Y8Pd24Al [Pm-3m] by DFT-r2SCAN => N(EF) 0.20 per eV per atom